DFT results

* MgMoSe4 [P2/c, no. 13]: r2SCAN meta-GGA mean first-shell distance ⟨R⟩ for the Se site 2.553 angstrom
* C6H7NSe3 [P21/m, no. 11]: HSE06+D3 mean first-shell distance ⟨R⟩ for the Se site 1.849 angstrom